Simulation summary

GeSe2F5 [C2/m, no. 12] by r²SCAN+rVV10 → colour CIELAB (L*) 41, colour CIELAB (a*) 0.00, colour CIELAB (b*) -4, colour CIELAB (C*) 4
TiCo2Pt [P4/mmm, no. 123] by r2SCAN → mean Bader basin volume (Ti) 8.8 Å³, mean Bader basin volume (Co) 11.9 Å³, mean Bader basin volume (Pt) 18.9 Å³
RbAgCeCl6 [P-31c, no. 163] by r²SCAN+rVV10 → field gradient Vzz (Cl) -4.26 ×10²¹ V/m², field gradient's asymmetry (Cl) 0.05, quadrupole coupling size (Cl) 8.42 MHz, highest NQR line (Cl) 4.21 MHz
PaCu5 [F-43m, no. 216] by r2SCAN → formation energy -0.06 eV per atom
CaNi2O4 [Pbcm] by HSE06 → calculated band gap 1.61 eV
ZnMnCrS4 [Imma, no. 74] by r2SCAN → log moment slope with log volume 0.43, hydrostatic bulk modulus 89.2 GPa
La5Ni2Ge5 [C2/m, no. 12] by r2SCAN → interband ε2 (0.5 eV) 53, interband ε2 (0.75 eV) 42, interband ε2 (1 eV) 35, interband ε2 (1.25 eV) 26, interband ε2 (1.5 eV) 19, interband ε2 (2 eV) 16
GdCuOS [P4/nmm, no. 129] by r2SCAN → electron effective mass 0.40 electron masses